According to r²SCAN, tetragonal Cu8Mg in I4/mmm, #139 has an average Bader volume per Mg atom of 5.1 Å³ and an average Bader volume per Cu atom of 12.9 Å³.

According to r²SCAN, orthorhombic Pt3Ta5 in Cmmm, #65 has an average Bader volume per Ta atom of 14.7 Å³ and an average Bader volume per Pt atom of 20.1 Å³.

According to r2SCAN+rVV10, CuScSnTe3 in P21/m has an average Bader volume per Cu atom of 14.6 Å³, an average Bader volume per Sc atom of 11.8 Å³, an average Bader volume per Sn atom of 24.7 Å³ and an average Bader volume per Te atom of 37.3 Å³.

According to r²SCAN, Ca2Nb3Ge4 in P21/c has an average Bader volume per Ca atom of 13.0 Å³, an average Bader volume per Nb atom of 17.5 Å³ and an average Bader volume per Ge atom of 23.6 Å³.

At the r²SCAN level, ZrMoB3 in Cmcm shows an average Bader volume per Zr atom of 11.1 Å³, an average Bader volume per Mo atom of 13.4 Å³ and an average Bader volume per B atom of 8.9 Å³.

According to r2SCAN+rVV10, sulvanite-type TaCu3Te4 has an average Bader volume per Cu atom of 15.9 Å³, an average Bader volume per Ta atom of 16.3 Å³ and an average Bader volume per Te atom of 35.4 Å³.

At the r2SCAN+rVV10 level, rhombohedral CePbBr6 in R-3, #148 shows an average Bader volume per Pb atom of 25.1 Å³, an average Bader volume per Ce atom of 18.9 Å³ and an average Bader volume per Br atom of 38.5 Å³.

According to r²SCAN, orthorhombic CoWSi in Pnma, #62 has an average Bader volume per W atom of 14.4 Å³, an average Bader volume per Co atom of 11.3 Å³ and an average Bader volume per Si atom of 11.3 Å³.

According to r²SCAN, tetragonal Ni5Co4 in I4/mmm, #139 has an average Bader volume per Co atom of 10.4 Å³ and an average Bader volume per Ni atom of 10.8 Å³.

At the r2SCAN+rVV10 level, triclinic C10H2F4O2S in P-1, #2 shows an average Bader volume per C atom of 8.7 Å³, an average Bader volume per H atom of 5.5 Å³, an average Bader volume per O atom of 13.7 Å³, an average Bader volume per S atom of 25.5 Å³ and an average Bader volume per F atom of 15.2 Å³.

At the r²SCAN level, monoclinic Mo3NbTa in C2/m, #12 shows an average Bader volume per Ta atom of 15.9 Å³, an average Bader volume per Nb atom of 15.0 Å³ and an average Bader volume per Mo atom of 17.1 Å³.

At the r²SCAN level, monoclinic ZnPd8Sb2 in C2/m, #12 shows an average Bader volume per Pd atom of 16.7 Å³, an average Bader volume per Zn atom of 11.3 Å³ and an average Bader volume per Sb atom of 17.0 Å³.

According to r²SCAN, tetragonal AuCu5 in P4/mmm, #123 has an average Bader volume per Cu atom of 11.6 Å³ and an average Bader volume per Au atom of 17.3 Å³.

According to r²SCAN, monoclinic Ga2Au4Ba3 in C2/m, #12 has an average Bader volume per Ba atom of 27.4 Å³, an average Bader volume per Au atom of 31.7 Å³ and an average Bader volume per Ga atom of 23.1 Å³.

According to r²SCAN, orthorhombic PdRhGe in Pnma, #62 has an average Bader volume per Rh atom of 15.6 Å³, an average Bader volume per Pd atom of 15.9 Å³ and an average Bader volume per Ge atom of 12.3 Å³.

According to r²SCAN, hexagonal BiAgO2 in P63/mmc, #194 has an average Bader volume per Ag atom of 25.8 Å³, an average Bader volume per Bi atom of 18.5 Å³ and an average Bader volume per O atom of 14.6 Å³.